| crystal | case | theory | remark | result |
|---|---|---|---|---|
| In-Ga-O in the amorphous phase (In:Ga at. ratio 3:1) | In atom (bonded to 6 O at 2.06 to 2.48 Å), defect-free, quenched sample 5 | LAK on r2SCAN geometries | such values missed their lab check, which had only other elements; a learned potential made the glass | indium-115 quadrupolar coupling C_Q 307 MHz |
| amorphous mixed oxide of indium, gallium and zinc in the atomic proportions 3:2:1 | In atom (bonded to 6 O at 2.05 to 2.40 Å), defect-free, quenched sample 4 | LAK on r2SCAN geometries | such values missed their lab check, which had only other elements; a learned potential made the glass | indium-115 quadrupolar coupling C_Q -234 MHz |
| In-Ga-O in the amorphous phase (In:Ga at. ratio 1:1) | In atom (bonded to 5 O at 2.11 to 2.22 Å), defect-free, quenched sample 6 | LAK on r2SCAN geometries | such values missed their lab check, which had only other elements; a learned potential made the glass; the sign means little, as η is near 1 | indium-115 quadrupolar coupling C_Q -194 MHz |
| amorphous mixed oxide of indium, gallium and zinc in the atomic proportions 2:1:2 | In atom (bonded to 5 O; 2.58 Å from the defect) at an O vacancy (charge +2; the missing O was bonded to 1 In, 1 Ga and 2 Zn; nearest metals Ga at 2.1 Å, Zn at 2.4 Å, In at 2.6 Å, Zn at 2.8 Å and In at 3.1 Å) | r²SCAN | such values missed their lab check, which had only other elements; a learned potential made the glass; includes a lasting rearrangement of the glass | indium-115 quadrupolar coupling C_Q 182 MHz; quadrupole asymmetry parameter η 0.28 |
| amorphous InGaZnO4 of low density (5.24 g/cm³) | In atom (bonded to 4 O; 2.64 Å from the defect) at an O vacancy holding two H (charge 0; as two H on metals; the missing O was bonded to 1 In, 1 Ga and 1 Zn; nearest metals Ga at 1.7 Å, Zn at 2.0 Å, In at 2.6 Å, Zn at 3.0 Å and In at 3.6 Å) | r²SCAN | such values missed their lab check, which had only other elements; a learned potential made the glass; includes a lasting rearrangement of the glass | indium-115 quadrupolar coupling C_Q 419 MHz; quadrupole asymmetry parameter η 0.47 |
| amorphous In-Zn oxide (In:Zn = 5:1) | In atom (bonded to 6 O at 2.02 to 2.62 Å), defect-free, quenched sample 3 | r2SCAN with semicore states | such values missed their lab check, which had only other elements; a learned potential made the glass | indium-115 quadrupolar coupling C_Q -355 MHz |
| amorphous In-Ga oxide (In:Ga = 2:1) | In atom (bonded to 5 O; to 6 O without the defect; 2.33 Å from the defect) at an O vacancy (charge +2; the missing O was bonded to 1 In and 2 Ga; nearest metals Ga at 2.1 Å, Ga at 2.2 Å, In at 2.3 Å, Ga at 3.2 Å and In at 3.5 Å) | LAK on r2SCAN geometries | such values missed their lab check, which had only other elements; a learned potential made the glass | indium-115 quadrupolar coupling C_Q 316 MHz |
| amorphous mixed oxide of indium, gallium and zinc in the atomic proportions 5:1:3 | In atom (bonded to 5 O; 3.38 Å from the defect) at interstitial H (charge -1; as H on metal; nearest metals In at 1.8 Å, In at 1.9 Å, Zn at 2.7 Å, Zn at 3.4 Å and In at 3.4 Å) | LAK on r2SCAN geometries | such values missed their lab check, which had only other elements; a learned potential made the glass; usually not the lowest form at this charge; includes a lasting rearrangement of the glass | indium-115 quadrupolar coupling C_Q 178 MHz |
| amorphous In-Ga-Zn oxide (In:Ga:Zn = 2:1:1) | In atom (bonded to 6 O; to 5 O without the defect; 3.64 Å from the defect) at an O vacancy with one H 2.6 Å away (charge -1; as H on metal; the missing O was bonded to 1 In, 1 Ga and 2 Zn; the metals nearest to the vacant site are Ga at 1.6 Å, In at 1.7 Å, Zn at 2.2 Å, Zn at 2.3 Å and Zn at 3.6 Å) | LAK on r2SCAN geometries | such values missed their lab check, which had only other elements; a learned potential made the glass; metals trap two of the electrons, and in HSE06 such forms are almost never as stable as charge +1 | indium-115 quadrupolar coupling C_Q 288 MHz |
| amorphous mixed oxide of indium, gallium and zinc in the atomic proportions 4:1:1 | In atom (bonded to 6 O; 3.64 Å from the defect) at an O vacancy (charge +2; the missing O was bonded to 4 In; nearest metals In at 2.0 Å, In at 2.6 Å, In at 2.6 Å, In at 2.7 Å and In at 3.6 Å) | HSE06 on r2SCAN geometries | such values missed their lab check, which had only other elements; a learned potential made the glass; includes a lasting rearrangement of the glass | indium-115 quadrupolar coupling C_Q 121 MHz |
| amorphous mixed oxide of indium, gallium and zinc in the atomic proportions 3:1:1 | In atom (bonded to 6 O; 2.49 Å from the defect) at an O vacancy (charge +2; the missing O was bonded to 2 In and 1 Ga; nearest metals Ga at 1.8 Å, In at 2.0 Å, In at 2.5 Å, In at 3.4 Å and Zn at 3.5 Å) | r²SCAN | such values missed their lab check, which had only other elements; a learned potential made the glass; includes a lasting rearrangement of the glass | indium-115 quadrupolar coupling C_Q 171 MHz; quadrupole asymmetry parameter η 0.23 |
| amorphous mixed oxide of indium, gallium and zinc in the atomic proportions 1:2:1 | In atom (bonded to 5 O; to 6 O without the defect; 2.48 Å from the defect) at an O vacancy (charge +2; the missing O was bonded to 2 In, 1 Ga and 1 Zn; nearest metals In at 2.3 Å, In at 2.5 Å, Ga at 2.5 Å, Zn at 2.5 Å and In at 3.3 Å) | r²SCAN | such values missed their lab check, which had only other elements; a learned potential made the glass | indium-115 quadrupolar coupling C_Q 345 MHz; quadrupole asymmetry parameter η 0.28 |
| amorphous In-Ga oxide (In:Ga = 1:5) | In atom (bonded to 5 O; to 6 O without the defect; 2.30 Å from the defect) at an O vacancy (charge +2; the missing O was bonded to 1 In and 2 Ga; nearest metals Ga at 2.2 Å, In at 2.3 Å, Ga at 2.7 Å, Ga at 2.9 Å and Ga at 3.3 Å) | HSE06 on r2SCAN geometries | such values missed their lab check, which had only other elements; a learned potential made the glass | indium-115 quadrupolar coupling C_Q 217 MHz |
| In₂O₃ in the amorphous phase | In atom (bonded to 6 O; 3.56 Å from the defect) at an O vacancy (charge +2; the missing O was bonded to 3 In; nearest metals In at 2.3 Å, In at 2.3 Å, In at 2.6 Å, In at 3.0 Å and In at 3.5 Å) | HSE06 on r2SCAN geometries | such values missed their lab check, which had only other elements; a learned potential made the glass; includes a lasting rearrangement of the glass | indium-115 quadrupolar coupling C_Q 188 MHz |
| In-Ga-O in the amorphous phase (In:Ga at. ratio 1:2) | In atom (bonded to 6 O; 2.90 Å from the defect) at an O vacancy holding two H (charge +2; as one H on metal and a hydroxyl; the missing O was bonded to 3 Ga; nearest metals Ga at 1.8 Å, Ga at 2.3 Å, Ga at 2.7 Å, Ga at 3.0 Å and Ga at 3.0 Å) | HSE06 on r2SCAN geometries | such values missed their lab check, which had only other elements; a learned potential made the glass | indium-115 quadrupolar coupling C_Q -242 MHz |
| amorphous mixed oxide of indium, gallium and zinc in the atomic proportions 10:1:1 | In atom (bonded to 6 O; 3.60 Å from the defect) at an O vacancy (charge 0; the missing O was bonded to 2 Ga and 1 Zn; nearest metals Ga at 1.5 Å, Ga at 1.7 Å, Zn at 2.1 Å, Ga at 3.2 Å and In at 3.5 Å) | HSE06 on r2SCAN geometries | such values missed their lab check, which had only other elements; a learned potential made the glass; it may ionize in a larger cell; the sign means little, as η is near 1 | indium-115 quadrupolar coupling C_Q -183 MHz |
| In-Zn-O in the amorphous phase (In:Zn at. ratio 2:1) | In atom (bonded to 6 O at 2.08 to 2.32 Å), defect-free, quenched sample 5 | LAK on r2SCAN geometries | such values missed their lab check, which had only other elements; a learned potential made the glass | indium-115 quadrupolar coupling C_Q -198 MHz |
| amorphous mixed oxide of indium, gallium and zinc in the atomic proportions 1:1:4 | In atom (bonded to 5 O; 3.45 Å from the defect) at interstitial H (charge -1; as H on metal; nearest metals Zn at 1.8 Å, Ga at 1.8 Å, Zn at 2.2 Å, Zn at 2.5 Å and Zn at 2.7 Å) | HSE06 on r2SCAN geometries | such values missed their lab check, which had only other elements; a learned potential made the glass; usually not the lowest form at this charge | indium-115 quadrupolar coupling C_Q 292 MHz |
| amorphous In-Zn oxide (In:Zn = 1:1) | In atom (bonded to 5 O and 1 H; to 5 O without the defect; 2.15 Å from the defect) at an O vacancy with one H 2.0 Å away (charge -1; as H on metal; the missing O was bonded to 1 In and 3 Zn; the metals nearest to the vacant site are In at 1.6 Å, Zn at 1.9 Å, Zn at 2.1 Å, Zn at 2.6 Å and Zn at 3.3 Å) | r²SCAN | such values missed their lab check, which had only other elements; a learned potential made the glass; it may ionize in a larger cell; metals trap two of the electrons, and in HSE06 such forms are almost never as stable as charge +1 | indium-115 quadrupolar coupling C_Q -161 MHz; quadrupole asymmetry parameter η 0.62 |
| amorphous mixed oxide of indium, gallium and zinc in the atomic proportions 3:1:2 | In atom (bonded to 5 O; 3.99 Å from the defect) at interstitial H (charge +1; as a hydroxyl; nearest metals Zn at 2.3 Å, Zn at 2.5 Å, Zn at 2.8 Å, Ga at 3.1 Å and Zn at 3.1 Å) | HSE06 on r2SCAN geometries | such values missed their lab check, which had only other elements; a learned potential made the glass | indium-115 quadrupolar coupling C_Q -167 MHz |
| amorphous mixed oxide of indium, gallium and zinc in the atomic proportions 2:1:3 | In atom (bonded to 5 O; 3.19 Å from the defect) at an O vacancy (charge +2; the missing O was bonded to 2 In and 1 Zn; nearest metals Zn at 2.3 Å, In at 2.3 Å, In at 2.8 Å, In at 3.1 Å and In at 3.2 Å) | LAK on r2SCAN geometries | such values missed their lab check, which had only other elements; a learned potential made the glass | indium-115 quadrupolar coupling C_Q -246 MHz |
| In-Zn-O in the amorphous phase (In:Zn at. ratio 1:3) | In atom (bonded to 6 O and 1 H; to 6 O without the defect; 2.09 Å from the defect) at an O vacancy with one H 4.1 Å away (charge -1; as H on metal; the missing O was bonded to 1 In and 3 Zn; the metals nearest to the vacant site are In at 1.4 Å, Zn at 1.8 Å, Zn at 2.1 Å, Zn at 2.7 Å and Zn at 3.3 Å) | HSE06 on r2SCAN geometries | such values missed their lab check, which had only other elements; a learned potential made the glass; it may ionize in a larger cell; metals trap two of the electrons, and in HSE06 such forms are almost never as stable as charge +1 | indium-115 quadrupolar coupling C_Q 117 MHz |
| amorphous In-Zn oxide (In:Zn = 1:2) | In atom (bonded to 6 O; 3.65 Å from the defect) at interstitial H (charge -1; as a hydroxyl; nearest metals Zn at 2.3 Å, Zn at 2.5 Å, In at 2.6 Å, In at 2.6 Å and In at 2.8 Å) | LAK on r2SCAN geometries | such values missed their lab check, which had only other elements; a learned potential made the glass; it may ionize in a larger cell; metals trap two of the electrons, and in HSE06 such forms are almost never as stable as charge +1; includes a lasting rearrangement of the glass | indium-115 quadrupolar coupling C_Q 100 MHz |
| amorphous mixed oxide of indium, gallium and zinc in the atomic proportions 2:3:1 | In atom (bonded to 6 O at 2.09 to 2.45 Å), defect-free, quenched sample 5 | LAK on r2SCAN geometries | such values missed their lab check, which had only other elements; a learned potential made the glass | indium-115 quadrupolar coupling C_Q 269 MHz |